DFT results

- Ca3Sn2O7 [Cmc21]: first-order quasi-harmonic phonons in HSE06 (with r2SCAN's k-mesh correction) quasi-harmonic atomic volume at 300 K (HSE06) 13.15 Å³/atom, fraction of the positive contribution to thermal expansion canceled by modes with negative Grüneisen parameters at 300 K (HSE06) 0.00 %